Relaxed structures from a DFT study of interstitial Ni at the Ga core of the Lomer edge dislocation in GaAs (F-43m)

They can include metastable forms and reference structures, such as a clean host or a free molecule. Learned potentials proposed many of the starting structures, and made any amorphous part.

The defect in the dipole's cell (As280Ga280Ni), relaxed in r2SCAN:
561
Lattice="19.9079 -20.1493 -2.0116 19.9108 20.1493 1.9971 0 0 16.0337" pbc="T T T"
Ga 19.918 -18.005 -0.007
As 21.997 -16.557 -0.008
As 18.051 -16.508 -0.007
Ga 24.427 -12.282 -0.01
Ga 20.434 -12.245 -0.007
Ga 16.542 -12.137 -0.006
Ga 12.63 -11.973 -0.005
As 26.512 -10.89 -0.01
As 22.45 -10.811 -0.009
As 10.616 -10.667 -0.004
As 14.637 -10.673 -0.006
As 18.528 -10.749 -0.006
Ga 8.635 -6.671 -0.003
Ga 12.602 -6.671 -0.005
Ga 16.5 -6.558 -0.006
Ga 20.371 -6.475 -0.008
Ga 24.381 -6.473 -0.009
Ga 28.47 -6.386 -0.011
Ga 32.58 -6.385 -0.011
As 10.618 -5.361 -0.004
As 6.727 -5.221 -0.003
As 14.506 -5.218 -0.005
As 18.361 -5.036 -0.007
As 22.324 -5.03 -0.008
As 26.36 -4.98 -0.01
As 34.689 -4.979 -0.012
As 30.524 -4.86 -0.011
Ga 9.406 -1.237 -0.003
Ga 11.851 -1.214 -0.004
Ga 5.379 -0.901 -0.002
Ga 1.496 -0.752 0
Ga 15.709 -0.831 -0.007
Ga 19.709 -0.745 -0.008
Ga 23.738 -0.701 -0.009
Ga 37.301 -0.703 -0.013
Ga 27.823 -0.623 -0.01
Ga 33.222 -0.624 -0.012
As 10.758 3.083 1.85
As 19.54 -19.406 1.998
Ga 18.282 -15.093 1.997
Ga 22.243 -15.138 1.998
As 20.318 -13.667 1.998
As 24.332 -13.734 1.996
As 16.47 -13.514 1.999
Ga 18.529 -9.355 1.998
Ga 22.454 -9.367 1.996
Ga 26.502 -9.402 1.994
Ga 10.617 -9.325 2.001
Ga 14.627 -9.328 1.999
As 8.608 -8.01 2.002
As 12.626 -8.01 2.001
As 16.578 -7.927 1.999
As 20.472 -7.898 1.997
As 24.467 -7.934 1.995
As 28.513 -7.883 1.994
Ga 10.622 -4.031 2.001
Ga 6.849 -3.859 1.997
Ga 14.391 -3.853 1.996
Ga 18.17 -3.626 1.998
Ga 22.138 -3.599 1.996
Ga 26.225 -3.525 1.995
Ga 34.821 -3.526 1.994
Ga 30.523 -3.367 1.994
As 8.8 -2.513 2.001
As 12.439 -2.506 1.997
As 5.094 -2.239 2.031
As 16.125 -2.215 2.001
As 20.06 -2.151 1.997
As 24.066 -2.121 1.996
As 36.979 -2.121 1.992
As 28.226 -2.026 1.994
As 32.821 -2.027 1.993
Ga 7.984 1.862 1.95
Ga 13.12 1.933 1.965
Ga 3.989 2.102 2.014
Ga 17.216 2.1 1.994
Ga 21.211 2.145 1.996
Ga 25.138 2.206 1.996
Ga 35.908 2.206 1.99
Ga 28.792 2.683 1.994
Ga 32.254 2.682 1.992
As 6.142 3.478 2.006
As 15.053 3.476 1.992
As 19.126 3.588 1.996
As 23.082 3.639 1.996
As 26.773 3.937 1.994
As 34.273 3.937 1.992
As 30.524 4.281 1.993
Ga 8.601 7.71 1.991
Ga 12.663 7.741 2.011
Ga 16.724 7.871 2.002
Ga 20.712 7.904 1.998
Ga 24.602 8.012 1.995
Ga 28.514 8.176 1.994
As 10.622 9.237 2.001
As 14.651 9.282 2.008
As 18.699 9.342 2
As 22.617 9.402 1.996
As 26.507 9.477 1.995
Ga 24.643 13.587 1.995
Ga 16.762 13.679 2
Ga 20.767 13.67 1.998
As 18.818 15.12 1.998
As 22.778 15.106 1.996
Ga 10.605 4.569 3.948
Ga 19.94 -18.004 4.001
As 22.033 -16.565 4
As 18.066 -16.51 4.001
Ga 24.426 -12.284 4
Ga 20.434 -12.245 4.002
Ga 16.542 -12.137 4.003
Ga 12.63 -11.973 4.004
As 26.515 -10.9 3.995
As 22.45 -10.811 4.001
As 10.615 -10.667 4.005
As 14.636 -10.672 4.004
As 18.528 -10.749 4.003
Ga 8.635 -6.668 4.006
Ga 12.602 -6.668 4.005
Ga 16.498 -6.556 4.002
Ga 20.371 -6.475 4.001
Ga 24.382 -6.475 4
Ga 28.469 -6.388 3.999
Ga 32.578 -6.387 3.999
As 10.618 -5.357 4.008
As 6.729 -5.216 4.005
As 14.504 -5.214 4.002
As 18.36 -5.037 4.002
As 22.324 -5.031 4.001
As 26.36 -4.981 3.999
As 34.688 -4.981 3.998
As 30.524 -4.861 3.998
Ga 9.407 -1.224 3.993
Ga 11.844 -1.218 3.995
Ga 5.543 -0.812 4.013
Ga 15.688 -0.816 4
Ga 1.524 -0.746 4.01
Ga 19.702 -0.743 4.001
Ga 23.735 -0.7 4
Ga 37.311 -0.701 3.996
Ga 27.822 -0.623 3.998
Ga 33.225 -0.623 3.997
As 7.74 0.529 3.996
As 13.502 0.541 3.982
As 3.656 0.69 4.012
As 17.571 0.695 3.999
As 21.597 0.744 4
As 25.629 0.817 4
As 35.42 0.817 3.995
As 29.281 1.345 3.998
As 31.767 1.345 3.997
Ga 6.381 4.908 4.011
Ga 14.843 4.908 3.997
Ga 18.895 5.009 4.001
Ga 22.857 5.055 4.001
Ga 26.682 5.309 3.999
Ga 34.368 5.309 3.996
Ga 30.526 5.581 3.997
As 8.578 6.184 3.983
As 12.648 6.188 3.982
As 16.804 6.413 4.003
As 20.821 6.48 4.002
As 24.669 6.635 4
As 28.518 6.842 3.999
As 32.533 6.842 3.997
Ga 10.618 10.738 4.004
Ga 14.65 10.76 4.011
Ga 18.691 10.783 4.005
Ga 22.615 10.793 4.001
Ga 26.518 10.821 4
As 16.682 12.223 4.008
As 24.566 12.221 4
As 12.63 12.268 4.006
As 20.671 12.25 4.003
Ga 18.999 16.549 4.004
Ga 22.956 16.505 4.009
As 21.077 17.995 4.004
As 19.546 -19.405 6.005
Ga 18.286 -15.094 6.005
Ga 22.251 -15.14 6.004
As 20.323 -13.671 6.005
As 24.342 -13.74 6.003
As 16.473 -13.516 6.007
Ga 18.527 -9.354 6.006
Ga 22.453 -9.366 6.004
Ga 26.505 -9.41 6.002
Ga 10.617 -9.323 6.009
Ga 14.626 -9.326 6.008
As 8.608 -8.008 6.011
As 12.625 -8.008 6.01
As 16.576 -7.925 6.007
As 20.471 -7.898 6.005
As 24.469 -7.938 6.003
As 28.514 -7.889 6.002
Ga 10.618 -4.014 6.005
Ga 6.85 -3.852 6.007
Ga 14.388 -3.852 6.006
Ga 18.166 -3.622 6.005
Ga 22.136 -3.598 6.004
Ga 26.224 -3.524 6.002
Ga 34.824 -3.523 6.001
Ga 30.523 -3.366 6.001
As 8.793 -2.495 6.002
As 12.443 -2.498 6.003
As 5.117 -2.211 6.011
As 16.119 -2.21 6.004
As 20.057 -2.149 6.005
As 24.065 -2.12 6.004
As 36.984 -2.12 5.999
As 28.225 -2.026 6.002
As 32.823 -2.026 6.001
Ga 8.178 1.908 6.006
Ga 13.066 1.899 5.998
Ga 4.042 2.098 6.014
Ga 17.189 2.097 6.003
Ga 21.199 2.145 6.004
Ga 25.133 2.206 6.004
Ga 35.917 2.207 5.999
Ga 28.792 2.683 6.002
Ga 32.257 2.682 6.001
As 10.617 3.083 5.993
As 6.23 3.462 6.011
As 15.002 3.465 6.003
As 19.106 3.585 6.005
As 23.073 3.638 6.005
As 26.771 3.936 6.003
As 34.278 3.935 6
As 30.525 4.28 6.001
Ga 8.604 7.691 6
Ga 12.631 7.691 5.997
Ga 16.714 7.863 6.007
Ga 20.707 7.902 6.006
Ga 24.6 8.012 6.004
Ga 28.513 8.176 6.003
As 10.617 9.223 6.003
As 14.627 9.253 6.004
As 18.691 9.336 6.008
As 22.613 9.4 6.005
As 26.506 9.476 6.004
Ga 24.647 13.591 6.004
Ga 16.762 13.678 6.012
Ga 20.767 13.669 6.01
As 18.818 15.12 6.01
As 22.778 15.104 6.014
Ga 19.94 -18.004 8.009
As 22.034 -16.565 8.008
As 18.066 -16.511 8.009
Ga 24.426 -12.285 8.006
Ga 20.434 -12.245 8.008
Ga 16.542 -12.137 8.01
Ga 12.63 -11.973 8.011
As 26.515 -10.9 8.01
As 22.45 -10.812 8.006
As 10.615 -10.667 8.012
As 14.636 -10.673 8.011
As 18.528 -10.748 8.009
Ga 8.637 -6.662 8.014
Ga 12.598 -6.661 8.012
Ga 16.497 -6.555 8.011
Ga 20.369 -6.474 8.009
Ga 24.382 -6.475 8.006
Ga 28.47 -6.388 8.005
Ga 32.579 -6.387 8.003
As 10.617 -5.344 8.013
As 6.731 -5.211 8.014
As 14.504 -5.212 8.012
As 18.359 -5.034 8.009
As 22.323 -5.03 8.008
As 26.36 -4.981 8.006
As 34.69 -4.98 8.003
As 30.524 -4.861 8.004
Ga 9.402 -1.229 8.013
Ga 11.837 -1.23 8.013
Ga 5.55 -0.819 8.015
Ga 15.687 -0.822 8.01
Ga 1.533 -0.742 8.016
Ga 19.699 -0.743 8.009
Ga 23.733 -0.7 8.008
Ga 37.316 -0.7 8.003
Ga 27.821 -0.622 8.006
Ga 33.227 -0.622 8.004
As 7.744 0.531 8.015
As 13.492 0.53 8.011
As 3.669 0.693 8.017
As 17.563 0.696 8.009
As 21.593 0.745 8.008
As 25.627 0.817 8.008
As 35.423 0.818 8.003
As 29.281 1.345 8.006
As 31.768 1.345 8.005
Ga 10.618 4.614 8.012
Ga 6.397 4.904 8.015
Ga 14.837 4.902 8.011
Ga 18.889 5.008 8.01
Ga 22.855 5.055 8.009
Ga 26.681 5.309 8.007
Ga 34.37 5.309 8.004
Ga 30.526 5.58 8.005
As 8.582 6.196 8.013
As 12.652 6.197 8.012
As 16.798 6.409 8.01
As 20.818 6.478 8.009
As 24.667 6.634 8.007
As 28.517 6.841 8.006
As 32.534 6.841 8.005
Ga 10.616 10.726 8.013
Ga 14.638 10.739 8.012
Ga 18.687 10.78 8.012
Ga 22.615 10.794 8.009
Ga 26.518 10.823 8.008
As 16.673 12.213 8.012
As 20.669 12.248 8.012
As 24.567 12.223 8.009
As 12.627 12.26 8.012
Ga 22.978 16.528 8.01
Ga 19.007 16.554 8.011
As 21.086 18.001 8.011
As 19.54 -19.407 10.013
Ga 18.282 -15.093 10.013
Ga 22.243 -15.138 10.011
As 20.318 -13.668 10.012
As 24.333 -13.734 10.011
As 16.471 -13.514 10.014
Ga 18.528 -9.354 10.014
Ga 22.454 -9.367 10.011
Ga 26.502 -9.402 10.01
Ga 10.617 -9.323 10.016
Ga 14.626 -9.326 10.014
As 8.609 -8.008 10.016
As 12.625 -8.008 10.013
As 16.577 -7.925 10.015
As 20.472 -7.899 10.012
As 24.467 -7.934 10.01
As 28.513 -7.884 10.009
Ga 10.618 -4.014 10.021
Ga 6.85 -3.852 10.02
Ga 14.388 -3.852 10.018
Ga 18.166 -3.622 10.013
Ga 22.136 -3.598 10.011
Ga 26.225 -3.524 10.01
Ga 34.824 -3.524 10.007
Ga 30.524 -3.367 10.009
As 8.793 -2.494 10.024
As 12.443 -2.498 10.023
As 5.117 -2.211 10.02
As 16.118 -2.21 10.016
As 20.057 -2.149 10.013
As 24.065 -2.12 10.011
As 36.984 -2.12 10.006
As 28.226 -2.026 10.01
As 32.823 -2.026 10.008
Ga 8.179 1.908 10.025
Ga 13.066 1.9 10.024
Ga 4.042 2.098 10.019
Ga 17.189 2.097 10.015
Ga 21.199 2.145 10.013
Ga 25.133 2.206 10.012
Ga 35.917 2.206 10.007
Ga 28.792 2.683 10.01
Ga 32.257 2.682 10.009
As 10.618 3.083 10.032
As 6.231 3.462 10.019
As 15.002 3.466 10.018
As 19.106 3.585 10.014
As 23.073 3.638 10.013
As 26.771 3.935 10.011
As 34.279 3.935 10.009
As 30.525 4.28 10.01
Ga 8.604 7.691 10.027
Ga 12.631 7.691 10.027
Ga 16.713 7.862 10.015
Ga 20.707 7.902 10.013
Ga 24.6 8.012 10.011
Ga 28.513 8.175 10.01
As 10.617 9.223 10.022
As 14.627 9.252 10.019
As 18.69 9.335 10.014
As 22.614 9.4 10.012
As 26.506 9.475 10.011
Ga 24.649 13.594 10.011
Ga 16.764 13.679 10.011
Ga 20.774 13.676 10.013
As 18.821 15.122 10.012
As 22.786 15.115 10.013
Ga 19.919 -18.005 12.017
As 21.998 -16.557 12.016
As 18.052 -16.508 12.017
Ga 24.427 -12.282 12.017
Ga 20.434 -12.245 12.016
Ga 16.542 -12.137 12.018
Ga 12.63 -11.973 12.019
As 26.512 -10.89 12.015
As 22.45 -10.811 12.015
As 10.616 -10.666 12.02
As 14.636 -10.672 12.018
As 18.528 -10.749 12.018
Ga 8.635 -6.668 12.021
Ga 12.602 -6.669 12.018
Ga 16.498 -6.557 12.02
Ga 20.371 -6.476 12.016
Ga 24.381 -6.473 12.014
Ga 28.47 -6.386 12.014
Ga 32.58 -6.385 12.011
As 10.619 -5.357 12.018
As 6.73 -5.216 12.022
As 14.504 -5.215 12.022
As 18.361 -5.037 12.016
As 22.323 -5.03 12.016
As 26.36 -4.98 12.014
As 34.689 -4.979 12.011
As 30.525 -4.86 12.013
Ga 9.408 -1.224 12.033
Ga 11.844 -1.219 12.03
Ga 5.545 -0.811 12.018
Ga 15.688 -0.816 12.02
Ga 1.524 -0.747 12.022
Ga 19.703 -0.744 12.017
Ga 23.735 -0.701 12.016
Ga 37.312 -0.701 12.011
Ga 27.822 -0.623 12.014
Ga 33.226 -0.623 12.012
As 7.742 0.531 12.036
As 13.502 0.54 12.039
As 3.657 0.69 12.021
As 17.57 0.694 12.019
As 21.597 0.744 12.016
As 25.629 0.816 12.016
As 35.42 0.817 12.01
As 29.281 1.344 12.014
As 31.767 1.344 12.013
Ga 6.381 4.908 12.019
Ga 14.843 4.907 12.025
Ga 18.894 5.009 12.018
Ga 22.857 5.055 12.017
Ga 26.682 5.309 12.015
Ga 34.368 5.309 12.012
Ga 30.526 5.58 12.014
As 8.578 6.184 12.043
As 12.648 6.188 12.042
As 16.804 6.413 12.019
As 20.821 6.48 12.017
As 24.669 6.635 12.015
As 28.518 6.841 12.014
As 32.533 6.842 12.013
Ga 10.618 10.737 12.021
Ga 14.651 10.76 12.012
Ga 18.691 10.783 12.015
Ga 22.617 10.795 12.015
Ga 26.52 10.823 12.014
As 16.683 12.223 12.014
As 20.672 12.25 12.013
As 24.569 12.223 12.014
As 12.63 12.267 12.018
Ga 22.978 16.527 12.016
Ga 19.005 16.552 12.017
As 21.085 18 12.015
Ga 10.604 4.57 12.076
As 19.521 -19.406 14.022
Ga 18.282 -15.093 14.022
Ga 22.247 -15.136 14.021
As 20.319 -13.667 14.021
As 24.344 -13.735 14.02
As 16.471 -13.513 14.023
Ga 18.529 -9.356 14.022
Ga 22.454 -9.366 14.02
Ga 26.501 -9.4 14.019
Ga 10.617 -9.325 14.025
Ga 14.627 -9.328 14.023
As 8.608 -8.01 14.025
As 12.626 -8.01 14.023
As 16.578 -7.927 14.023
As 20.472 -7.898 14.021
As 24.466 -7.933 14.019
As 28.514 -7.882 14.018
Ga 10.623 -4.031 14.024
Ga 6.85 -3.859 14.03
Ga 14.391 -3.853 14.027
Ga 18.17 -3.626 14.02
Ga 22.138 -3.599 14.02
Ga 26.225 -3.524 14.019
Ga 34.822 -3.525 14.017
Ga 30.523 -3.366 14.018
As 8.801 -2.513 14.026
As 12.439 -2.506 14.03
As 5.094 -2.24 13.999
As 16.125 -2.215 14.019
As 20.06 -2.15 14.021
As 24.066 -2.12 14.02
As 36.979 -2.121 14.015
As 28.226 -2.026 14.019
As 32.821 -2.027 14.017
Ga 3.991 2.102 14.018
Ga 17.216 2.099 14.025
Ga 21.21 2.145 14.021
Ga 25.138 2.205 14.021
Ga 35.908 2.205 14.015
Ga 28.792 2.683 14.018
Ga 32.254 2.682 14.018
As 6.144 3.478 14.024
As 15.051 3.475 14.03
As 19.126 3.587 14.023
As 23.081 3.639 14.021
As 26.773 3.936 14.019
As 34.273 3.936 14.017
As 30.524 4.28 14.018
Ga 8.601 7.71 14.036
Ga 12.663 7.742 14.012
Ga 16.725 7.872 14.019
Ga 20.713 7.904 14.02
Ga 24.603 8.012 14.019
Ga 28.514 8.176 14.018
As 10.622 9.236 14.024
As 14.651 9.283 14.015
As 18.7 9.342 14.02
As 22.618 9.402 14.019
As 26.508 9.477 14.018
Ga 24.648 13.591 14.019
Ga 16.763 13.679 14.022
Ga 20.768 13.669 14.018
As 18.819 15.12 14.02
As 22.778 15.104 14.012
Ga 7.992 1.865 14.083
Ga 13.118 1.931 14.056
As 10.751 3.08 14.174
As 7.623 0.396 16.032
As 13.539 0.516 16.028
As 3.609 0.71 16.033
As 17.582 0.691 16.026
As 21.602 0.743 16.025
As 25.631 0.816 16.025
As 35.413 0.817 16.02
As 29.28 1.345 16.023
As 31.765 1.344 16.022
Ni 9.399 2.09 16.042
Ga 10.736 4.728 16.029
Ga 6.398 4.903 16.032
Ga 14.876 4.925 16.027
Ga 18.908 5.012 16.026
Ga 22.864 5.055 16.025
Ga 26.686 5.309 16.023
Ga 34.368 5.309 16.021
Ga 30.527 5.581 16.022
As 8.603 6.2 16.03
As 12.731 6.288 16.028
As 16.828 6.427 16.027
As 20.831 6.483 16.026
As 24.674 6.636 16.024
As 28.52 6.843 16.023
As 32.534 6.843 16.021
Ga 10.62 10.74 16.029
Ga 14.649 10.759 16.028
Ga 18.691 10.783 16.027
Ga 22.615 10.793 16.024
Ga 26.518 10.821 16.024
As 16.682 12.223 16.028
As 24.567 12.221 16.023
As 12.631 12.27 16.029
As 20.672 12.25 16.025
Ga 18.999 16.549 16.026
Ga 22.956 16.505 16.017
As 21.078 17.995 16.023
